DFT results

Be$_{15}$Hg$_{16}$Te$_{32}$Zn (space group I$\bar{4}$) was studied in HSEsol, where its calculated band gap with spin-orbit coupling equals 1.57 eV, its density equals 7.11 g/cm³ and its energy above competing phases equals 16 meV/atom.
In12PaSb3O28 (space group C2/m) was studied in DFT-HSE06, where its calculated band gap with spin-orbit coupling equals 2.17 eV, its density equals 7.39 g/cm³ and its energy above competing phases equals 117 meV/atom.
Al$_{24}$Ga$_{7}$N$_{32}$Y (space group Cm) was studied in r²SCANh, where its calculated band gap with spin-orbit coupling equals 4.85 eV, its density equals 4.04 g/cm³ and its energy above competing phases equals 37 meV/atom.
Ba$_{3}$C$_{3}$CoN$_{3}$ (space group P6$_{3}$/m) (temperature: 300, carriers: electrons, doping: 19) was studied in r²SCAN's bands with HSE06's correction to the gap (with spin-orbit coupling), where its calculated band gap with spin-orbit coupling equals 1.18 eV.
Na15TlPt8H16F64 (space group C2) was studied in DFT-HSE06, where its calculated band gap with spin-orbit coupling equals 3.69 eV.
Within r²SCANh, Ga$_{8}$Nb$_{7}$O$_{32}$Sb (space group Cm) is found to have a calculated band gap with spin-orbit coupling of 4.79 eV, a density of 5.17 g/cm³ and an energy above competing phases of 19 meV/atom.
Within DFT-HSE06, Ba$_{6}$Mo$_{3}$O$_{18}$Te (space group R3) is found to have a calculated band gap with spin-orbit coupling of 4.40 eV, a density of 6.05 g/cm³ and an energy above competing phases of 53 meV/atom.
Ge$_{12}$Ni$_{7}$O$_{32}$Zn (space group Cm) was studied in r²SCAN+U, where its calculated band gap with spin-orbit coupling equals 3.01 eV.
Within r²SCANh, Bi$_{23}$Ge$_{2}$O$_{40}$Sc (space group P1) is found to have a calculated band gap with spin-orbit coupling of 3.36 eV, a density of 8.91 g/cm³ and an energy above competing phases of 16 meV/atom.
Within DFT-HSE06, Al$_{7}$BiO$_{48}$Si$_{16}$ (space group P1) is found to have a calculated band gap with spin-orbit coupling of 3.59 eV.
Within r²SCANh, Bi$_{24}$Ga$_{7}$O$_{48}$Tl (space group Cm) is found to have a calculated band gap with spin-orbit coupling of 2.92 eV, a density of 8.66 g/cm³ and an energy above competing phases of 71 meV/atom.
Ba16Hf3Ti12SnO48 (space group I4mm) was studied in DFT-HSE06, where its calculated band gap with spin-orbit coupling equals 3.68 eV, its density equals 6.61 g/cm³ and its energy above competing phases equals 9 meV/atom.
FeMg$_{7}$Mo$_{15}$O$_{56}$V (space group P1) was studied in r²SCAN+U, where its calculated band gap with spin-orbit coupling equals 2.38 eV.
Within r²SCANh, Ag$_{24}$NbP$_{7}$Se$_{32}$ (space group Cm) is found to have a calculated band gap with spin-orbit coupling of 1.52 eV, a density of 5.67 g/cm³ and an energy above competing phases of 10 meV/atom.
Within r²SCANh, Bi$_{12}$CaO$_{38}$Sr$_{7}$ (space group R3) is found to have a calculated band gap with spin-orbit coupling of 1.57 eV, a density of 6.90 g/cm³ and an energy above competing phases of 76 meV/atom.
Within r²SCANh, Mg8Hg4Zn3BeS16 (space group I-4m2) is found to have a calculated band gap with spin-orbit coupling of 2.84 eV, a density of 4.03 g/cm³ and an energy above competing phases of 35 meV/atom.
Ag$_{8}$Cd$_{3}$Ga$_{8}$PbS$_{32}$Zn$_{12}$ (space group P1) was studied in HSEsol, where its calculated band gap with spin-orbit coupling equals 2.13 eV, its density equals 4.67 g/cm³ and its energy above competing phases equals 21 meV/atom.
Within r²SCANh, As$_{12}$Ge$_{7}$Mg$_{8}$P$_{4}$Pb (space group P1) is found to have a calculated band gap with spin-orbit coupling of 1.62 eV, a density of 4.12 g/cm³ and an energy above competing phases of 33 meV/atom.
Within DFT-HSE06, F$_{8}$LiO$_{24}$S$_{8}$Tl$_{7}$ (space group Cm) is found to have a calculated band gap with spin-orbit coupling of 5.78 eV, a density of 4.38 g/cm³ and an energy above competing phases of 12 meV/atom.
BiIn$_{12}$O$_{28}$Sb$_{3}$ (space group C2/m) was studied in DFT-HSE06, where its calculated band gap with spin-orbit coupling equals 2.07 eV, its density equals 7.41 g/cm³ and its energy above competing phases equals 87 meV/atom.
AlGa$_{15}$La$_{16}$O$_{48}$ (space group R$\bar{3}$) was studied in DFT-HSE06, where its calculated band gap with spin-orbit coupling equals 5.62 eV, its density equals 7.22 g/cm³ and its energy above competing phases equals 17 meV/atom.
Within HSE06+D3, In$_{16}$LaS$_{48}$Sc$_{15}$ (space group P1) is found to have a calculated band gap with spin-orbit coupling of 2.63 eV, a density of 3.84 g/cm³ and an energy above competing phases of 62 meV/atom.
Within DFT-HSE06, CdO$_{8}$Zn$_{7}$ (space group P3m1) is found to have a calculated band gap with spin-orbit coupling of 2.21 eV.
Within DFT-HSE06, Lu$_{16}$O$_{64}$SbV$_{15}$ (space group I$\bar{4}$m2) is found to have a calculated band gap with spin-orbit coupling of 4.56 eV.